compound; system; method; remark; result
amorphous InGaZnO₄; "O atom (neighbours Ga at 1.86 Å (which has 4 O), Zn at 1.98 Å (4 O), Zn at 2.24 Å (4 O), In at 2.25 Å (5 O); 2.43 Å from the defect) at an O vacancy (charge +2; the missing O was bonded to 2 In, 1 Ga and 1 Zn; nearest metals Ga at 2.1 Å, In at 2.4 Å, Zn at 2.6 Å, In at 2.8 Å and Zn at 3.2 Å)"; DFT-r2SCAN; "not checked against measurements; a learned potential made the glass; includes a lasting rearrangement of the glass; without the cell's charged background, about 0.2 eV higher per unit of positive charge; with the core hole its sign may differ"; "initial-state O 1s binding-energy shift (relative to its element's mean in the defect-free film) 0.73 eV; initial-state O 1s binding-energy shift (relative to the same atom without the defect) 0.56 eV"
a-SiO₂ (4.1 OH/nm²); reaction OH* + Si(OH)(OtBu)3 → C12H27O4Si* + H2O (Si(OH)(OtBu)3 = tris(tert-butoxy)(hydroxy)silane), 1.45 nm² slab cell, gas phase at 10 Pa; transition-state theory on rev-vdW-DF2//r²SCAN+rVV10; "this method missed its lab check on sticking probabilities; one patch of a glass that a learned potential made; the slab has a lower form; with estimated vibrations"; "log10 of the net rate per site in s⁻¹, ignoring competing reactions (150 °C) -4.5; log10 of the net rate per site in s⁻¹, ignoring competing reactions (250 °C) -3.7; log10 of the net rate per site in s⁻¹, ignoring competing reactions (350 °C) -3.6; log10 of the net rate per site in s⁻¹, ignoring competing reactions (450 °C) -3.5"